Calculations on O1 Zr1 [#129] with r²SCAN-L yield a density of states N(E) averaged over approximately EF ± 0.2 eV of 0.263 states/eV per atom and a ⟨vF⟩ of 4.368 10⁵ m/s.
Calculations on MgPb3SnTe5 [R3m] with DFT (r2SCAN) yield a cell volume per atom of 33 A^3/atom.
Calculations on La1 O6 Ta1 Ti1 [#163] ((0001)-plane biaxial strain: +1%, cell clamped out of plane) with hybrid DFT (HSE06) yield a theoretical Eg^dir of 5.225 eV.
Calculations on TaWMo2 [C2/m] with DFT (r2SCAN) yield an enthalpy of formation of -0.1 eV/atom.
With DFT (r2SCAN), we obtain for Si6 Ti1 V2 [#21] a ρ(300 K) of 19 micro-ohm cm.
With DFT-PBEsol, we obtain for LaCu2Ga [R-3m] a Debye temperature from elastic constants of 255.9 K.
Calculations on Bi1 Cs2 Li4 Sb1 [#25] with r²SCAN+D3(BJ) yield an ω_max(Γ) of the simulation cell of 398.6 cm-1.
Calculations on Ag1 Ga1 Hg2 Te4 [#121] with DFT-PBEsol (remark: without LO-TO splitting) yield a highest optical phonon frequency at Γ of 192 cm-1.
With HSE03, we obtain for RhPtAl2 [P4/mmm] (remark: without LO-TO splitting) a highest optical phonon frequency at Γ of 327 cm-1.
Calculations on WMo3S8 [P-6m2] with rVV10 yield an enthalpy of formation of -1.0 eV/atom.
With DFT (r2SCAN), we obtain for Si1 Sn1 [#166] (-1% uniaxial strain parallel to [0001]) a length of lattice vector a of 4.218 angstrom, a c-axis length of 20.99 angstrom, a crystallographic density Dx of 4.522 g/cc, a mean NN distance of 2.547 angstrom, a smallest first-neighbour distance of silicon of 2.518 angstrom and a maximum distance from Si to its first-shell neighbors of 2.577 angstrom.
With DFT (r2SCAN), we obtain for Al1 Fe4 In5 Mn2 [#139] (remark: doubtful: the cell and its end members may not have kept one structure) a mixing enthalpy with respect to P4/mmm MnFe2Al3 and P4/mmm MnFe2In3 of 40.65 meV atom⁻¹.
With DD-PBE0, we obtain for wurtzite AlAs [P63mc] (-2.4% uniaxial strain along [0001]) a theoretical band-gap energy of 2.1 eV. As measured, unstrained AlAs (phase not stated) has a band gap of 2.24 eV (4 K).
Calculations on Ba1 La1 N1 O1 [#160] ((10-10) in-plane biaxial strain of +1.5%) with PBEsol+D4 yield a cell volume per atom of 19 A^3/atom.
Calculations on As3 B1 Ga2 [#119] ((001) in-plane biaxial strain of +3%) with hybrid DFT (HSE06) yield a theoretical Eg^dir of 1.187 eV.
With hybrid DFT (HSE06), we obtain for Au1 Cu1 Pd1 Zn1 [#47] (remark: doubtful: it includes the strain energy of another functional's geometry) an enthalpy of formation of -0.4 eV/atom.